DFT results

| formula | symmetry | case | theory | remark | result |
|---|---|---|---|---|---|
| CaSbAsO6 | P-31m | - | DFT-r2SCAN | - | mean electron mass 0.51 electron masses |
| Cu2Ba3O5 | Immm | - | DFT-PBEsol | - | energy of formation -1.88 eV per atom |
| Pd2S3 | R-3m | - | rev-vdW-DF2 | - | density of states within about 0.2 eV of the Fermi level 0.319 states/eV per atom |
| Al4CuPd2 | R-3m | - | SevenNet-0 (machine-learned potential) | - | energy of formation -0.63 eV per atom |
| Mg2As2O7 | P-1 | - | HSE06+BSE | - | binding energy of the lowest direct exciton 1.126 eV; energy of the lowest bright exciton 4.263 eV; onset of strong absorption (10 per μm) 4.373 eV; reflectance at 589 nm 8.014 %; refractive index at 589 nm 1.790 |
| Na6BaAs | R-3m | - | DFT-PBEsol | - | density of states within about 0.2 eV of the Fermi level 0.538 states/eV per atom |
| Al5Mo | R32 | - | MACE-MPA-0 (machine-learned potential) | - | energy of formation -0.25 eV per atom |
| In3Pt2 | P-3m1 | -1.5% strain applied along the [0001] axis | DFT-HSE06 | - | theoretical band gap 0.00 eV |
| ZrNaPO5 | C2/c | - | DFT-PBEsol | - | mean electron mass 1.33 electron masses |
| C12H10CuN12 | P-1 | +1.5% biaxial (001) strain at constant perpendicular cell length | r²SCAN+D3(BJ) | - | largest spin moment on one atom 0.679 μB; energy relative to the unstrained cell 0.504 meV/atom; mean in-plane stress, positive in tension 0.510 GPa |
| Li2BeF4 | I-42m | - | r²SCAN+D3(BJ) | - | hole mass (harmonic mean over directions) 2.031 m_e |
| Hf3S | P6322 | - | SevenNet-0 (machine-learned potential) | doubtful: it relaxed to a cell whose proportions differ from the given one's by over 8% | elastic constant C11 115.3 GPa; elastic constant C12 142.3 GPa; elastic constant C13 112.8 GPa; elastic constant C33 195.8 GPa; elastic constant C44 19.81 GPa |
| AgPd5 | C2/m | +2% biaxial (001) strain at constant perpendicular cell length | DFT-r2SCAN | - | density of states within about 0.2 eV of the Fermi level 1.675 states/eV per atom; mean in-plane stress, positive in tension 6.589 GPa |
| Ta3Zn2O8 | C2/m | - | DFT (LDA) | - | energy of formation -2.53 eV per atom |
| ReO3-type WO3 | - | - | DFT-PBEsol | doubtful | hole mass (harmonic mean over directions) 1.699 m_e |
| SnLi4SiS6 | P1 | [100] axis strained by +4.5%, remaining dimensions unchanged | DFT-PBEsol | - | theoretical band gap 2.24 eV |